When a surface Ru atom (bonded to 9 Ru, and to Cl and Al of the adsorbate; level with the adsorbate-free surface's top heavy atom; one of 2 alike) beside intact adsorbed AlMeCl2 on adsorbate-free Ru(0001) (surface coverage 0.99 nm⁻²) is calculated with r²SCAN+rVV10 (remark: at best metastable, as a reacted form is lower), the shortest Ru-Ru bond distance is 2.59 angstrom, the Ru-Ru bond length (max) is 2.77 angstrom, the substrate–adsorbate bond distance d(Ru–Cl) is 2.46 angstrom and the substrate–adsorbate bond distance d(Ru–Al) is 2.89 angstrom.